1. Ge6SSe3Te2 [P3m1], neutral S_Se center (site 2 of 3), pure-element reservoirs, 36-atom supercell: DFT-HSE06 (remark: doubtful: it includes the strain energy of another functional's geometry) ΔEf 0.15 eV
2. HfAs [R3m], neutral V_As center (site 2 of 2), 28-atom supercell, Hf-rich conditions: MACE-MPA-0 (machine-learned potential) ΔEf 1.05 eV
3. Sr2RhNi3Sb4 [P-4m2], neutral V_Ni center (5-fold site), pure-element reservoirs, 30-atom supercell: DFT-r2SCAN ΔEf 0.40 eV
4. ordered BaAg2Sn0.5Ge1.5 [P-4m2], neutral V_Ag center (site 3 of 3), pure-element reservoirs, 40-atom supercell: DFT-PBEsol ΔEf 0.73 eV
5. niobium gallium carbide [R-3m], neutral Nb_Ga center, pure-element reservoirs, 28-atom supercell: PET-OMat-S (machine-learned potential) ΔEf 0.30 eV
6. SrAg6F8 [R-3], neutral F vacancy (7-fold site), 30-atom cell, from the pure elements: DFT-PBEsol ΔEf 2.31 eV
7. TlSnCl3 [R-3], neutral Tl vacancy, 30-atom cell, from the pure elements: DFT (LDA) (remark: doubtful: it includes the strain energy of another functional's geometry) ΔEf 2.29 eV
8. ordered TiW0.5Mo0.5Te4 [P-6m2], neutral V_Mo center, pure-element reservoirs, 48-atom supercell: PET-MAD-S 1.6 (machine-learned potential) (remark: doubtful: it includes the strain energy of another functional's geometry) ΔEf 2.93 eV
9. Cd2InSbO6 [R3], neutral O_i center, pure-element reservoirs, 30-atom supercell: DFT-r2SCAN ΔEf 1.76 eV
10. Ba2Pt4NiGe3 [P-4m2], neutral Pt vacancy (site 1 of 3), 30-atom cell, from the pure elements: DFT (LDA) (remark: doubtful: it includes the strain energy of another functional's geometry) ΔEf 1.45 eV
11. La3Ga3Al [P-1], neutral V_La center (next to 2 Al, 6 Ga and 4 La), pure-element reservoirs, 28-atom supercell: DFT (LDA) (remark: doubtful: it includes the strain energy of another functional's geometry) ΔEf 2.79 eV
12. MgZn7O8 [C2/m], neutral O vacancy (site 1 of 4), 48-atom cell, from the pure elements: DFT-HSE06 ΔEf 4.99 eV
13. ordered GeS0.125Se0.75Te0.125 [P1], neutral Li_i center, pure-element reservoirs, 32-atom supercell: DFT (LDA) (remark: doubtful: it includes the strain energy of another functional's geometry) ΔEf -0.18 eV
14. Ca2Rh3As [R-3m], neutral B_i center, pure-element reservoirs, 24-atom supercell: DFT-HSE06 (remark: doubtful: it includes the strain energy of another functional's geometry) ΔEf 1.47 eV
15. HfZn8 [I4/mmm], neutral C_i center, 27-atom supercell, Hf-rich conditions: DFT-HSE06 (remark: doubtful: it includes the strain energy of another functional's geometry) ΔEf 1.50 eV
16. La3Pd [Cmcm], neutral La_Pd center, 24-atom supercell, Pd-rich conditions: vdW-DF2 (remark: doubtful: it includes the strain energy of another functional's geometry) ΔEf 3.80 eV
17. WPt9In2 [P4/mmm], neutral V_Pt center (site 2 of 4), pure-element reservoirs, 24-atom supercell: MACE-MPA-0 (machine-learned potential) ΔEf 0.78 eV
18. W4Mo [I4/m], neutral W-on-Mo antisite, 25-atom cell, W-rich: rev-vdW-DF2 (remark: doubtful: it includes the strain energy of another functional's geometry) ΔEf 0.00 eV
19. TiSn3S8 [P3m1], neutral V_S center (site 1 of 8), pure-element reservoirs, 48-atom supercell: HSE06+D3(BJ) (remark: doubtful: it includes the strain energy of another functional's geometry) ΔEf 2.42 eV
20. La6Rh2CoPt [R3], neutral H_i center, pure-element reservoirs, 30-atom supercell: DFT-r2SCAN ΔEf -0.70 eV
21. RuNi6Cu [P4/mmm], neutral Cu_Ru center, pure-element reservoirs, 32-atom supercell: DFT-PBEsol ΔEf -0.29 eV
22. Ga5AlAs5Sb [Pm], neutral Ga vacancy (site 4 of 5), 24-atom cell, from the pure elements: DFT (LDA) (remark: doubtful: it includes the strain energy of another functional's geometry) ΔEf 2.36 eV
23. CaNi4Al8 [C2/m], neutral V_Ni center, pure-element reservoirs, 26-atom supercell: DFT-PBEsol ΔEf 2.26 eV
24. InGa3AlP5 [P1], neutral Al-on-Ga antisite (site 2 of 3), 40-atom cell, from the pure elements: DFT-PBEsol ΔEf -0.34 eV
25. AuCu5Ga2 [I4/mmm], neutral Ga_Cu center (next to 8 Cu and 4 Ga), pure-element reservoirs, 32-atom supercell: r2SCAN+SOC (remark: doubtful: it includes the strain energy of another functional's geometry) ΔEf 0.03 eV
26. WMo2Te6 [P-6m2], neutral V_Te center (site 2 of 3), pure-element reservoirs, 36-atom supercell: DFT (LDA) (remark: doubtful: it includes the strain energy of another functional's geometry) ΔEf 3.22 eV
27. MgScAlO4 [Imma], neutral F_i center, pure-element reservoirs, 28-atom supercell: DFT-HSE06 (remark: doubtful: it includes the strain energy of another functional's geometry) ΔEf 1.35 eV
28. Pd8AuSn6 [R-3], neutral Pd interstitial, 30-atom cell, from the pure elements: DFT-HSE06 (remark: doubtful: it includes the strain energy of another functional's geometry) ΔEf -1.17 eV
29. MgMn2Cl6 [C2/m], neutral Mn vacancy, 36-atom cell, from the pure elements: DFT-r2SCAN (remark: not the ground state; doubtful: it includes the strain energy of another functional's geometry) ΔEf 4.37 eV
30. Y5Ni2Te [Fmmm], neutral Ni vacancy, 32-atom cell, from the pure elements: DFT-PBEsol (remark: doubtful: it relaxed to a cell whose proportions differ from the given one's by over 8%) ΔEf 1.64 eV
31. Sc3ZnN [Imma], neutral Zn_N center, pure-element reservoirs, 30-atom supercell: PET-OMat-S (machine-learned potential) ΔEf 7.55 eV
32. Ta6Nb2CN3 [P2/m], neutral N vacancy (site 1 of 3), 24-atom cell, from the pure elements: DFT-r2SCAN ΔEf 2.93 eV